{"compound": "dolerophanite (copper oxysulfate)", "method": "revTPSS", "formation energy from the elements [eV atom⁻¹]": -0.8, "experiment": "formation enthalpy = -223.8 kcal/mol (single crystal, 298 K)"}